amorphous InGaZnO4 with a low mass density of 5.53 g cm⁻³, H atom (neighbours Ga at 1.62 Å (which has 3 O), In at 2.10 Å (4 O); nearest O at 2.60 and 2.69 Å) at an O vacancy holding one H (charge 0; as H on metal; the missing O was bonded to 2 In and 1 Ga; nearest metals In at 1.9 Å, Ga at 2.0 Å, In at 2.2 Å, Zn at 3.9 Å and Zn at 3.9 Å) by LAK on r²SCAN geometries (remark: not checked against measurements; a learned potential made the glass; this form is never the stable one in HSE06) → ¹H isotropic hyperfine coupling constant 83.9 MHz, principal hyperfine parameter A_ii of ¹H (smallest in magnitude) 78.7 MHz, principal value of A(¹H) with the second-largest magnitude 81.7 MHz, A_max(¹H) (hyperfine principal value of largest magnitude) 91.4 MHz
the reaction WO(OH)Cl2* → WO2Cl2* + H* on W(110) by harmonic transition-state theory on r²SCAN+rVV10//rev-vdW-DF2 (remark: the same calculation in rev-vdW-DF2 missed its lab check on barriers; a pose with a barely broken bond is lower) → log10 of the reverse rate coefficient in s⁻¹ per surface site at 300 °C, for unit coverages of the reacting species 0.8
β-Si3N4 (space group P63/m), Rh on Si's site by DD-RSH-CAM (remark: the carriers may be the host's own; a charge may not be stable) → lowest stable defect charge state -5 e
interstitial O in amorphous In-Ga oxide (In:Ga = 1:1), at a site where it rests at charge 0 as a peroxide ion, with O bonded to Ga at 1.93 Å, and O bonded to Ga at 1.87 Å, Ga at 1.91 Å by DD-PBE0 (remark: a learned potential made the glass; not checked against measurements, and a related check on crystals missed; a single hole may be bound too weakly; one site in one model) → (−/0) CTL below the CBM 1.19 eV, (2−/−) CTL below the CBM 1.56 eV, (−/0) CTL above the VBM 2.38 eV, (2−/−) CTL above the VBM 2.02 eV
non-crystalline TiO2 with 4.1 surface OH groups per square nanometer, reaction O-H* + SiMe2(NMe2)2 → O-SiMe2(NMe2)* + HNMe2 (SiMe2(NMe2)2 = bis(dimethylamino)dimethylsilane), supercell area of 1.46 nm² by optB88-vdW//r²SCAN+rVV10 (remark: r2SCAN+rVV10 missed its lab check on barriers; one patch of a glass that a learned potential made; the saddle may be that of another motion) → activation energy from the adsorbed state 0.30 eV, energy of the transition state with respect to the separated reactants -1.11 eV
AlSb (aluminum antimonide), H atom occupying a Sb lattice site (H_Sb), -2 charge state, H relaxes to an interstitial-like position next to the vacated site by DFT-r2SCAN (remark: rough, as an atom is too loosely held to be harmonic) → H–Al stretching force constant for the nearest Al among the neighbors of H and of its initial site 6.9 eV/Å², H–Al stretching force constant for the 2nd nearest Al atom among the neighbors of H and of its initial site 1.8 eV/Å², H–Al bond-stretching force constant (3rd to 4th closest Al atoms among the neighbours of H and of its original site) 0.1 eV/Å², k_stretch(H–Sb) for the 2 nearest Sb neighbouring H or its starting site 0.5 eV/Å²
bare Cu(111) surface, reaction H2 → H* + H* (dissociative adsorption), surface supercell of 0.88 nm² by r²SCAN+rVV10 → transition-state interatomic distance of the H–H bond broken in the reaction 0.91 Å, lower bound on the size of the imaginary frequency along the reaction coordinate at the TS 384 cm^-1
amorphous phase of In-Ga-Zn-O with 3:1:1 cation stoichiometry, O atom (bonded to 3 In and 1 Zn; 3.84 Å from the defect) at an O vacancy holding one H (charge +1; as H on metal; the missing O was bonded to 1 In and 3 Zn; nearest metals In at 2.0 Å, Zn at 2.1 Å, Zn at 2.2 Å, Zn at 2.7 Å and Zn at 3.2 Å) by DFT-r2SCAN (remark: such values missed their lab check; a learned potential made the glass) → ¹⁷O quadrupole coupling C_Q (eQV_zz/h) -3.14 MHz, quadrupolar asymmetry parameter η_Q 0.46
amorphous Al2O3 with 7.2 OH per nm², reaction [C2F3O2]* + MoO2Cl2 → Cl* + [C2F3O2]MoO2Cl* at a full inhibitor layer of CF3COOH (bound by CF3COOH + OH* → C2O2F3* + H2O; 3.6 per nm²), 1.11 nm² cell, gas at 10 Pa by transition-state theory on rev-vdW-DF2//r²SCAN+rVV10 (remark: not checked against measurements; one patch of a glass that a learned potential made; the slab has a lower form; with estimated vibrations) → log10 of the forward rate constant from the adsorbed state (s⁻¹) at 400 °C 2.8
amorphous phase of In-Ga-Zn-O with 4:2:3 cation stoichiometry, Zn atom (bonded to 5 O; to 4 O without the defect; 2.58 Å from the defect) at interstitial H (charge -1; as a hydroxyl; nearest metals Zn at 2.3 Å, Ga at 2.5 Å, Zn at 2.6 Å, In at 2.8 Å and Zn at 2.9 Å) by DFT-r2SCAN (remark: not checked against measurements; a learned potential made the glass; it may ionize in a larger cell; metals trap two of the electrons, and in HSE06 such forms are almost never as stable as charge +1; includes a lasting rearrangement of the glass; without the cell's charged background, about 0.2 eV higher per unit of positive charge; with the core hole its sign may differ) → initial-state Zn 1s binding energy relative to the average for zinc in the defect-free film -0.19 eV, defect-induced initial-state shift in the Zn 1s binding energy of the same atom -0.50 eV
one Pd atom on free-standing pristine monolayer 1T-ZrS2 by RPBE on r²SCAN+rVV10 geometries (remark: the same calculation in r2SCAN+rVV10 missed its lab check) → E_sheet + E_free atom − E_sheet+atom at the most stable site 2.80 eV
cubic Al (aluminum) (space group Fm-3m), freestanding 3.91-nm-thick (111)-oriented thin film, 17 monolayers, 300 K, transport along [10-1] by DFT-r2SCAN (remark: not checked against measurements) → Sharvin conductance per width G_Sh/W at a Fermi-level offset of -0.2 eV 57.5 G₀/nm, Sharvin conductance per width G_Sh/W at a Fermi-level offset of -0.1 eV 56.9 G₀/nm, Sharvin conductance per width G_Sh/W at a Fermi-level offset of +0.1 eV 59.2 G₀/nm, Sharvin conductance per width G_Sh/W at a Fermi-level offset of +0.2 eV 60.4 G₀/nm
fragmentation of surface-bound Mo((CH3)3CNH2)(NH2) into Mo(NH2) and (CH3)3CNH2 adsorbates on Mo/N-terminated beta-Mo2N(001) by harmonic transition-state theory on r²SCAN+rVV10//rev-vdW-DF2 (remark: the same calculation in rev-vdW-DF2 missed its lab check on barriers; an earlier saddle may be higher) → base-10 logarithm of the forward reaction rate constant in s⁻¹ at 200 °C 4.6, base-10 logarithm of the forward reaction rate constant in s⁻¹ at 300 °C 6.1, base-10 logarithm of the forward reaction rate constant in s⁻¹ at 400 °C 7.1, log10 of the reverse rate coefficient in s⁻¹ per surface site at 300 °C, for unit coverages of the reacting species 5.5
reaction Ru(C6H6)(chd)* → Ru(cyclo[CCHCHCHCHCH])(chd)* + H* on Ru(10-11), chd: 1,3-cyclohexadiene by harmonic transition-state theory on optB88-vdW//rev-vdW-DF2 (remark: the same calculation in rev-vdW-DF2 missed its lab check on barriers) → base-10 logarithm of the forward reaction rate constant in s⁻¹ at 200 °C 8.1, base-10 logarithm of the forward reaction rate constant in s⁻¹ at 300 °C 9.1, base-10 logarithm of the forward reaction rate constant in s⁻¹ at 400 °C 9.8, log10 of the reverse rate coefficient in s⁻¹ per surface site at 300 °C, for unit coverages of the reacting species -18.3, log10 of the reaction probability per gas-surface collision at 300 °C 0.0
hydroxylated monoclinic HfO2(-111) surface (2.3 terminal OH/nm², 2.3 bridging OH/nm²), C atom (in C4H11HfN2; bonded to 2 H, N and Hf) of the adsorbed product of the step O-Hf(NMe2)3* → O-Hf(NMe2)(NMeCH2)* + HNMe2 (earlier: Hf(NMe2)4 binds at O-H and loses NMe2 as HNMe2), surface concentration Γ = 0.76 nm⁻² by PBEsol ΔSCF on r²SCAN+rVV10 geometries (remark: not checked against measurements; the product may have lower forms) → C 1s XPS chemical shift vs. C bonded to 3 H and one N in gaseous tetrakis(dimethylamido)hafnium -2.29 eV
tungsten aluminum boride MAB phase, at the r2SCAN equilibrium geometry, lattice constants ordered c < a < b by DFT-HSE06 → average Fermi velocity 6.36 ×10⁵ m/s
hexagonal TaSi2 (tantalum disilicide) (space group P6222), Co impurity, Δμ_i ≤ 0 and vacancy E_f ≥ 0 as the only bounds on the rich limits, no limits from other compounds by PBEsol on r²SCAN geometries (remark: the same calculation in r2SCAN missed its lab check; this route is in doubt) → activation energy for Ta-vacancy-mediated diffusion at equilibrium under Ta-rich conditions, referenced to the most stable site 10.10 eV, equilibrium E_a for Ta-vacancy-assisted diffusion from the ground-state site, Si-rich 6.65 eV
amorphous In-Ga-Zn oxide (In:Ga:Zn = 1:2:1), O atom (bonded to 3 Ga; 2.96 Å from the defect) at interstitial H (charge -1; as a hydroxyl; nearest metals Ga at 2.4 Å, In at 2.5 Å, Ga at 3.0 Å, In at 3.3 Å and Ga at 3.3 Å) by LAK on r²SCAN geometries (remark: such values missed their lab check; a learned potential made the glass; metals trap two of the electrons, and in HSE06 such forms are almost never as stable as charge +1; includes a lasting rearrangement of the glass) → ¹⁷O quadrupole coupling C_Q (eQV_zz/h) 5.31 MHz
InMe3 adsorbed on α-cristobalite SiO2(101) with 4.9 F per nm², coverage 0.61 per nm², intact by r²SCAN+rVV10 (remark: not checked against measurements) → adsorption energy, negative when adsorption is favourable -0.49 eV
cubic PdAl (space group P213), single-crystalline, specularity parameter p = 0, average over crystal orientations by r²SCAN + a Boltzmann size-effect model (remark: not checked against measurements; its bulk resistivity comes from a calculation that missed its lab check; leaves out conduction by topological surface states) → thin-film resistivity at 295 K and 5 nm thickness 30.4 μΩ-cm, thin-film resistivity at 295 K and 10 nm thickness 22.2 μΩ-cm, thin-film resistivity at 295 K and 20 nm thickness 17.6 μΩ-cm, thin-film resistivity at 295 K and 50 nm thickness 14.8 μΩ-cm
reaction Ir(EtCp)(cod)* → Ir(cod)* + (EtCp)* on Ir(111) precovered with 0.6 (EtCp) per nm², 1.61 nm² cell, cod: 1,5-cyclooctadiene by r²SCAN+rVV10//rev-vdW-DF2 (remark: the same calculation in rev-vdW-DF2 missed its lab check on clean surfaces' barriers; a lower path, on which other bonds change too, may exist; any barrier to entering the layer is left out; the saddle is mainly another motion than the bond's breaking) → apparent activation barrier, referenced to the gas-phase reactant -0.37 eV
gaseous ZrCl(NMe2), name: chloro(dimethylamido)zirconium by CCSD(T)//ωB97X-D3(BJ) (remark: not checked against measurements; a ground state's spin is unsure) → vertical ionization potential 6.46 eV, adiabatic ionisation energy 6.15 eV, vertical electron affinity EA_v 0.90 eV, electron affinity (adiabatic) 1.00 eV
bare C54-TiSi2(001), C atom (bonded to 2 H, C and Zn, and to Ti of the surface; one of 2 alike) of intact adsorbed ZnEt2, coverage 0.64 per nm² by RPBE ΔSCF on r²SCAN+rVV10 geometries (remark: not checked against measurements; the thin slab distorts; the surface is metastable, as it has a lower form) → core-level C 1s binding-energy shift (relative to C bonded to 2 H, C and Zn in gaseous ZnEt2, after adding the adsorbate-free surface's work function) -1.69 eV
aqueous-phase reaction between HF and SiCl(OH)(OSiH3)2 forming HCl and SiF(OH)(OSiH3)2, undissociated solutes at 1 mol L⁻¹ in pure water, no explicit solvent molecules by r²SCAN-D4/SMD//B3LYP-D4 (remark: checked against only a few measurements; the continuum hydrates HF too weakly) → ΔG at 25 °C -46.3 kJ mol⁻¹